Simulation summary

We ran GAM on BaSr2Ag12 (No. 69) (remark: doubtful: it includes the strain energy of another functional's geometry) and found that its formation energy is 0.14 eV atom⁻¹.

We ran DFT (LDA) on Hf2PtSe4Te2 (No. 8) (remark: doubtful: it includes the strain energy of another functional's geometry) and found that its formation energy is -0.82 eV atom⁻¹.

We ran DFT (LDA) on Sn8Ge4Pb3Si (No. 6) (remark: doubtful: it includes the strain energy of another functional's geometry) and found that its formation energy is 0.13 eV atom⁻¹.

We ran r²SCAN+rVV10 on InGa7P5As3 (No. 8) and found that its formation energy is -0.46 eV atom⁻¹.

When LaHfGe3 (No. 194) is calculated with SOGGA (remark: doubtful: it includes the strain energy of another functional's geometry), the formation energy is -0.76 eV atom⁻¹.

When CsK2CdF5 (No. 71) is calculated with DFT-HSE06, the formation energy is -2.66 eV atom⁻¹.

We ran DFT-HSE06 on Mg2Pb2Se3Te (No. 1) and found that its formation energy is -0.87 eV atom⁻¹.

When Zr4Al (No. 87) is calculated with DFT (LDA) (remark: doubtful: it includes the strain energy of another functional's geometry), the formation energy is -0.17 eV atom⁻¹.

When Sc8C2Bi3Pb (No. 38) is calculated with DFT-PBEsol (remark: doubtful: it relaxed to a cell whose proportions differ from the given one's by over 8%), the formation energy is -0.76 eV atom⁻¹.

We ran DFT-PBEsol on LaCuNiGe2 (I-4m2) and found that its formation energy is -0.66 eV atom⁻¹.

When FeCoNi3Pt3 (No. 12) is calculated with DFT-r2SCAN, the formation energy is -0.18 eV atom⁻¹.

When SnPbGe6Se6Te2 (No. 6) is calculated with DFT-r2SCAN, the formation energy is -0.20 eV atom⁻¹.